Na2LiF3 in P-3m1, (0001) biaxial strain, ε = +1% / GW (G0W0 from PBE) / calculated smallest direct gap: 10.72 eV